Simulation summary

Mg6CoNiAu4 (I4/mmm) / r2SCAN meta-GGA / enthalpy of formation: -0.40 eV atom⁻¹
Mg3CdZn4O8 (C2) / DFT-LDA (remark: doubtful: it includes the strain energy of another functional's geometry) / enthalpy of formation: -2.05 eV atom⁻¹
Ba8SbAs3H4 (I4mm) / PET-MAD-S 1.6 (machine-learned potential) / enthalpy of formation: -1.09 eV atom⁻¹
CaLaCo4P4 (P4/mmm) / SevenNet-0 (machine-learned potential) / enthalpy of formation: -0.95 eV atom⁻¹
Au7Ag2 (P-31m) / GGA-PBEsol / enthalpy of formation: -0.03 eV atom⁻¹
Ga3BiSb2Se6Te3 (P31m) / DFT-LDA (remark: doubtful: it includes the strain energy of another functional's geometry) / enthalpy of formation: -0.27 eV atom⁻¹
Ti2Ta2Zn (Fmmm) / HSE06 hybrid DFT (remark: doubtful: it includes the strain energy of another functional's geometry) / enthalpy of formation: -0.01 eV atom⁻¹
Ga2PAs (R-3m) / GGA-PBEsol / enthalpy of formation: -0.21 eV atom⁻¹
V2Fe (P-3m1) / HSE06 hybrid DFT (remark: doubtful: it includes the strain energy of another functional's geometry) / enthalpy of formation: 0.17 eV atom⁻¹
Ag9Cu (P4/mmm) / r2SCAN meta-GGA / enthalpy of formation: 0.02 eV atom⁻¹
ScPd6Sn2 (P-62m) / HSE06 hybrid DFT (remark: doubtful: it includes the strain energy of another functional's geometry) / enthalpy of formation: -0.82 eV atom⁻¹
RuIr (P-3m1) / r2SCAN+rVV10 (remark: doubtful: it includes the strain energy of another functional's geometry) / enthalpy of formation: -0.02 eV atom⁻¹
Fr5Br4I (Immm) / r2SCAN+D3(BJ) / enthalpy of formation: -2.05 eV atom⁻¹
Cu3Ru3Nb2 (P-3m1) / vdW-DF-cx (remark: doubtful: it includes the strain energy of another functional's geometry) / enthalpy of formation: -0.08 eV atom⁻¹
SrMg2AsP (Cmmm) / TPSS / enthalpy of formation: -0.93 eV atom⁻¹
Sc7SnGeTe2 (Cm) / r2SCAN meta-GGA / enthalpy of formation: -0.87 eV atom⁻¹
Hf2ZrPt2Se10 (Cm) / rev-vdW-DF2 / enthalpy of formation: -0.94 eV atom⁻¹
Hf3Zr2C2N3 (R3m) / SevenNet-0 (machine-learned potential) / enthalpy of formation: -1.48 eV atom⁻¹
NH4At (P-43m) / DFT-LDA (remark: doubtful: it includes the strain energy of another functional's geometry) / enthalpy of formation: -0.69 eV atom⁻¹
BaGaF5 (C2/c) / r2SCAN meta-GGA / enthalpy of formation: -3.46 eV atom⁻¹
ZrTiSn2Se8 (P2) / MS1 (remark: doubtful: it includes the strain energy of another functional's geometry) / enthalpy of formation: -0.76 eV atom⁻¹
Mo2SeTe3 (P2/m), isolated sheet, 1 layer / r2SCAN meta-GGA (remark: doubtful: it includes the strain energy of another functional's geometry) / enthalpy of formation: -0.38 eV atom⁻¹
Ni2InGa2 (P-3m1) / HSE06 hybrid DFT (remark: doubtful: it includes the strain energy of another functional's geometry) / enthalpy of formation: -0.34 eV atom⁻¹
Mg6GeO8 (Fm-3m) / SCAN+rVV10 / enthalpy of formation: -2.91 eV atom⁻¹
Sc4C2Bi (R-3m) / TM (remark: doubtful: it includes the strain energy of another functional's geometry) / enthalpy of formation: -0.61 eV atom⁻¹
TiIrO4 (I41md) / GGA-PBEsol / enthalpy of formation: -1.93 eV atom⁻¹
SnGe2Si2 (C2/m) / N12 (remark: doubtful: it includes the strain energy of another functional's geometry) / enthalpy of formation: 0.09 eV atom⁻¹
Hg2ZnTe3 (P3m1) / r2SCAN+D3(BJ)-ATM / enthalpy of formation: -0.28 eV atom⁻¹
Ba2Rh (P-3m1) / mBEEF (remark: doubtful: it includes the strain energy of another functional's geometry) / enthalpy of formation: -0.21 eV atom⁻¹
Al4P2BiAs (I-4) / r2SCAN meta-GGA / enthalpy of formation: -0.48 eV atom⁻¹
Ti2V2Ir (I4/mmm) / SevenNet-l3i5 (machine-learned potential) / enthalpy of formation: -0.48 eV atom⁻¹
Ti2Al (P-62m) / PET-OMat-S (machine-learned potential) / enthalpy of formation: -0.24 eV atom⁻¹